DFT results

Formula  Symmetry  System  Theory  Remark  Result
gas-phase dissociative electron attachment e⁻ + MoO2(OMe) → MoO2 + OCH3⁻  -  -  ωB97M-V//ωB97X-D3(BJ)  not checked against measurements  thermodynamic threshold (T = 0 K) 2.91 eV
prereaction complex for gas-phase formation of PtH(OH)Cl2(CO)2 from PtCl2(CO)2 and H2O by oxidative addition (OA)  -  spin singlet  r²SCAN-D4//ωB97X-D3(BJ)  not checked against measurements  enthalpy minus the summed enthalpies of the isolated reactants, all at 298 K -20.1 kJ/mol
wurtzite GaN  P63mc  interstitial Ti, in its lowest form at each charge  HSE06  not checked against measurements  defect level E(+3/+2) − Ev, hydrostatic strain with ΔV/V₀ = -1.5% 1.869 eV; defect level E(+3/+2) − Ev, hydrostatic strain with ΔV/V₀ = +1.5% 1.940 eV; (+3/+2) charge transition level above the VBM at -2% biaxial strain in the (001) plane 1.862 eV; (+3/+2) charge transition level above the VBM at +2% biaxial strain in the (001) plane 1.815 eV; ε(+3/+2) − E_VBM for the lowest-energy orientation under [100] uniaxial stress at -1% strain 1.859 eV; ε(+3/+2) − E_VBM for the lowest-energy orientation under [100] uniaxial stress at +1% strain 1.877 eV
a-SiO2 with a surface OH coverage of 4.1 per nm²  -  reaction Ru(PhEt)(Et-chd) → Ru(PhEt)* + Et-chd (Ru(PhEt)(Et-chd) = (1-ethyl-1,4-cyclohexadiene)(ethylbenzene)ruthenium) at a full inhibitor layer of (dimethylamino)trimethylsilane (bound by SiMe3(NMe2) + H* → SiC3H9* + C2H7N; 2.8 per nm²), less one molecule per cell,, lateral cell area 1.45 nm², under 10 Pa of gas  transition-state theory on r²SCAN+rVV10  not checked against measurements; a spectator ligand has slipped on or left its metal; from a constrained structure, not a true saddle; one patch of a glass that a learned potential made; the constraint may raise the top; the slab has a lower form; the top is only rough; with estimated vibrations  log10 of the site-normalized net reaction rate in s⁻¹ at 150 °C, with competing channels neglected -31.2; log10 of the site-normalized net reaction rate in s⁻¹ at 250 °C, with competing channels neglected -25.7; log10 of the site-normalized net reaction rate in s⁻¹ at 350 °C, with competing channels neglected -21.9
clean (110) facet of W  -  reaction [CH3O3S]* + Mo(CO)6 → [CH3O3S]Mo(CO)5* + CO at a full inhibitor layer of methanesulfonic acid (bound by MeSO3H → CH3SO3* + ½ H2; 6.1 per nm²), less one molecule per cell,, 1.48 nm² periodic slab model  r²SCAN+rVV10  -  length of the reacting Mo–O bond in the transition-state structure 2.93 Å; length of the reacting Mo–C bond in the transition-state structure 3.02 Å
bare TiN(100) surface  -  reaction [C2H5O]* + HfCl4 → Cl* + [C2H5O]HfCl3 at a full inhibitor layer of ethanol (bound by EtOH → C2H5O* + ½ H2; 6.7 per nm²), lateral cell area 1.78 nm², under 10 Pa of gas  transition-state theory on r²SCAN+rVV10  not checked against measurements; from a constrained structure, not a true saddle; in the adsorbed product the ligand only bridges to the surface; the constraint may raise the top; with estimated vibrations  log10 of the site-normalized net reaction rate in s⁻¹ at 150 °C, with competing channels neglected -15.6; log10 of the site-normalized net reaction rate in s⁻¹ at 250 °C, with competing channels neglected -12.7; log10 of the site-normalized net reaction rate in s⁻¹ at 350 °C, with competing channels neglected -10.6
HMe-amd adsorbed on Ni(111)  -  HMe-amd: N,N'-dimethylacetamidine  rev-vdW-DF2  this method missed its lab check on binding energies  Gibbs adsorption energy within the harmonic approximation at 200 °C and 10 Pa -0.07 eV; Gibbs adsorption energy within the harmonic approximation at 300 °C and 10 Pa 0.25 eV; Gibbs adsorption energy within the harmonic approximation at 400 °C and 10 Pa 0.56 eV
amorphous InGaZnO4 (cooled at 270 K/ps)  -  O atom (bonded to 1 In, 1 Ga and 2 Zn; 3.17 Å from the defect) at an O vacancy (charge +2; the missing O was bonded to 2 In and 1 Zn; nearest metals Zn at 2.0 Å, In at 2.5 Å, In at 2.6 Å, Zn at 2.8 Å and Zn at 3.0 Å)  HSE06 on r²SCAN geometries  such values missed their lab check; a learned potential made the glass; includes a lasting rearrangement of the glass; the sign means little, as η is near 1  ¹⁷O quadrupole coupling constant (C_Q) -2.36 MHz
fluorinated monoclinic ZrO2(-111), with 18.0 F per nm²  -  ligand transfer F* + SiCl4 → Cl* + SiFCl3, which hands Cl to a top Zr atom (originally bonded to 5 F and 3 O), 1.33 nm² cell  RPBE//r²SCAN+rVV10  not checked against measurements; the starting site has a lower form; the surface is metastable, as it has a lower form  binding energy of the reactant on the surface before reaction (negative if bound) 0.32 eV; net reaction energy including product desorption, relative to the separated reactants 0.09 eV; reaction energy from the separated reactants to the adsorbed products, before desorption 1.63 eV
rock-salt phase of GaN containing 8.33 at.% Be (cation basis) and 8.33 at.% O (anion basis)  -  cell and ions relaxed to zero stress, single Ga44Be4N44O4 SQS cell  LDA  the same calculation in r2SCAN+rVV10 missed its lab check  relative energy with respect to the wurtzite phase 820.5 meV per formula unit
gaseous TiF(OH)3  -  name: fluorotrihydroxotitanium  CCSD(T)//ωB97X-D3(BJ)  not checked against measurements; a large triples correction  vertical detachment energy of the anion 1.50 eV
oxidative attack of aqueous HO2⁻ on the Ge–Si bond of the GeH2(SiH3)–SiH3 cluster model of SiGe  -  with 2 extra water molecules treated explicitly, 1 mol L⁻¹ etchant, oxidation via a multistep mechanism  ωB97M-V/SMD//B3LYP-D4  this method missed its lab check; the change with temperature is unreliable; ωB97M-V's barriers for Ge and SiGe are far above those from measured etch rates  ΔG‡ at 80 °C (maximum rise in G from the reactants or any prior minimum) 58.5 kJ/mol; lg(k/s⁻¹) per bond from Eyring theory at 80 °C and c(etchant) = 1 mol/L 4.2
the gas-phase dissociation Si2Br6 → SiBr3SiBr2 + Br  -  parent molecule: hexabromodisilane  r²SCAN-D4//ωB97X-D3(BJ)  not checked against measurements  bond dissociation energy at 0 K 3.69 eV
beta-Si3N4  -  Ta_i, charge -2, spin 1/2, about C1 symmetry, nucleus: Si with 4 N at 1.83 to 1.93 Å, 2.85 Å from the atom with the most spin  DD-PBE0 on HSE06 geometries  a lower, rearranged state exists  spin-up minus spin-down electron count in the atom's Voronoi cell 0.010 electrons
Ti(C2H5)I3 adsorbed on Al-terminated Al3Ti(110)  -  -  rev-vdW-DF2  -  length of the C–C bond in the adsorbed state 1.54 Å; largest Ti-I bond length inside the adsorbate 2.92 Å
cubic In2O3  -  nearest-neighbor Ge_In–N_O pair, charge +1, spin 1/2, on the In site with 6 O at a mean 2.18 Å, about C1 symmetry, nucleus: In with 5 O at 2.14 to 2.22 Å and 1 N at 2.21 Å, 2.21 Å from the atom with the most spin  HSE06  this charge is never the stable one; the isotropic part lacks core polarization  A_iso(¹¹⁵In) -158 MHz; b(¹¹⁵In) (A∥ = a + 2b) -1.04 MHz
amorphous HfO2 surface at a coverage of 6.7 OH per nm²  -  Hf atom (bonded to 3 N and 5 C, and to O of the surface) of intact adsorbed HfCp(NMe2)3, coverage = 0.84/nm2  r²SCAN on r²SCAN+rVV10 geometries  one small patch, and a learned potential made the glass; at best metastable, as a reacted form is lower; a bond of the surface opens  Hf Bader charge (ground state) 2.38 e; Bader charge on core-ionised Hf, counting the hole's positive charge 2.34 e; Bader electron gain ΔN of the adsorbate in response to core ionization (overestimates the transferred charge) 0.19
aqueous cleavage of the Si-O bond of Si(OSi(OH)3)(OH)2-OSi(OH)3 (a cluster model of SiO2) by acid hydrolysis with H3O⁺  -  3 additional explicit water molecules, 1 M etchant, associative mechanism  ωB97M-V/SMD//B3LYP-D4  this method missed its lab check; probably too high, as the hydronium must stay beside the bond  ΔG‡ at 25 °C (maximum rise in G from the reactants or any prior minimum) 82.8 kJ/mol; lg(k/s⁻¹) per bond from Eyring theory at 25 °C and c(etchant) = 1 mol/L -1.7; Eyring log(k2/M⁻¹ s⁻¹) per bond at 25 °C and infinite dilution -1.7
entrance-channel complex of the gas-phase Al(CH3)2Cl + H → Al(CH2)(CH3)Cl + H2 abstraction  -  spin multiplicity 2  ωB97M-V//ωB97X-D3(BJ)  not checked against measurements  enthalpy minus the summed enthalpies of the isolated reactants, all at 298 K -30.9 kJ/mol
gaseous Co(iPr-amd)⁺  -  quartet, cation of: (N,N'-diisopropylacetamidinato)cobalt  ωB97X-D3(BJ)  -  center-to-ligand d_min(Co–N) 1.899 Å; longest Co(center)–N(ligand) distance 1.905 Å; θ(N–Co–N) 71 °
OH-terminated amorphous Ta2O5 (4.7 OH nm⁻²)  -  band of the O-H stretch of OH bonded to Ta (3 modes per cell), slab model with a cell area of 1.3 nm²  rev-vdW-DF2  one small patch, and a learned potential made the glass  average length of the bonds undergoing the stretching vibration 0.971 Å
Y_Zr–V_O pair at the 180° (100) DW in polar o-phase ZrO2 (Pca2_1)  -  with the tetragonal pattern reversed and the polar layers in register, charge +1, defect at (0, 0, 0) and (0.25, -0.25, 0.25) of the non-polar parent's cell, 3-fold O site, one defect per 51 Å² of wall  PBEsol on r²SCAN+rVV10 geometries  not checked against measurements; the defect changes its form as the wall passes; a layer can be half reversed, so the wall's places are only nominal; the wall slides freely from some places; the wall is held partway through a step, so it depends on the defects' spacing; uncorrected for its images' field, which can attract the wall  defect-to-DW binding energy (positive means attraction) 1.181 eV
amorphous In-Ga-Zn oxide (In:Ga:Zn = 2:1:1)  -  O atom (bonded to 1 Ga and 2 Zn; 2.91 Å from the defect) at an O vacancy holding one H (charge +1; as H on metal; the missing O was bonded to 3 In and 1 Zn; nearest metals Zn at 1.9 Å, In at 2.1 Å, In at 2.5 Å, In at 2.6 Å and Zn at 3.5 Å)  HSE06 on r²SCAN geometries  such values missed their lab check; a learned potential made the glass; the sign means little, as η is near 1  ¹⁷O quadrupole coupling constant (C_Q) -4.73 MHz
F on O's site in amorphous In-Ga-Zn oxide (In:Ga:Zn = 3:1:1)  -  at an O site originally bonded to In at 2.09 Å, In at 2.12 Å, In at 2.15 Å  r2SCAN  a learned potential made the glass; not checked against measurements; one site in one model  energy change on filling the oxygen vacancy from ½F2 (charge +2 before and +1 after, Fermi level at the conduction band edge, negative if favourable) -4.33 eV